We ran LDA on a neutral vacant Si site in NpNi$_2$Si$_2$ (No. 139) (40-atom host supercell, chemical potentials taken from the elemental phases) (remark: doubtful: it includes the strain energy of another functional's geometry) and found that its formation energy is 3.1 eV.
We ran GGA-PBEsol on a (11$\bar{2}$0)-oriented surface of Zr$_3$O (No. 182) (11.2 Å thin film) and found that its calculated E$_{gap}$ is 0.0 eV.